DFT results

elementary step HCOOH* → HCOO* + H* on the Ru(0001) surface precovered by 1.3 chd nm⁻², 1.59 nm² cell, chd: 1,3-cyclohexadiene by harmonic transition-state theory on RPBE//rev-vdW-DF2 (remark: the search may have missed a lower arrangement of the layer) => log10 k_fwd (s⁻¹) at 200 °C 12.0, log10 k_fwd (s⁻¹) at 300 °C 12.2, log10 k_fwd (s⁻¹) at 400 °C 12.4, log10 of the backward rate constant in site⁻¹ s⁻¹ at 300 °C and unit coverages 3.8
*CH3CCH → *CH2CCH + *H on the Co/Si-terminated CoSi2(110) facet by harmonic transition-state theory on r2SCAN+rVV10//rev-vdW-DF2 (remark: the same calculation in rev-vdW-DF2 missed its lab check on barriers) => log10 k_fwd (s⁻¹) at 200 °C 1.0, log10 k_fwd (s⁻¹) at 300 °C 3.1, log10 k_fwd (s⁻¹) at 400 °C 4.5, log10 of the backward rate constant in site⁻¹ s⁻¹ at 300 °C and unit coverages 7.7, log10 of the reaction probability per gas-surface collision at 300 °C 0.0
reaction SiH3CH3* → CH3* + SiH3* on Si-terminated MnP-type RhSi(011) (axes b < a < c) precovered with 10.1 F per nm², supercell area of 1.58 nm² by harmonic transition-state theory on rev-vdW-DF2 (remark: this method missed its lab check on clean surfaces' barriers; the surface itself rearranges; the layer rearranges into a lower form than its reference; the layer has a lower arrangement that the search missed; the saddle has no imaginary mode on a rigid slab; counts from the reactant's rearranged layer; the top may be too high, as its layer is in a higher form than the reactant's; may include a further rebuilding of the surface) => log10 k_fwd (s⁻¹) at 200 °C -6.3, log10 k_fwd (s⁻¹) at 300 °C -3.2, log10 k_fwd (s⁻¹) at 400 °C -1.0
reaction Al(N(CH3)2)3* → Al(N(CH3)2)2* + N(CH3)2* on Al-terminated D023-ZrAl3(110) by harmonic transition-state theory on r2SCAN+rVV10//rev-vdW-DF2 (remark: the same calculation in rev-vdW-DF2 missed its lab check on barriers) => log10 k_fwd (s⁻¹) at 200 °C 5.8, log10 k_fwd (s⁻¹) at 300 °C 6.9, log10 k_fwd (s⁻¹) at 400 °C 7.7, log10 of the backward rate constant in site⁻¹ s⁻¹ at 300 °C and unit coverages 0.2, log10 of the reaction probability per gas-surface collision at 300 °C 0.0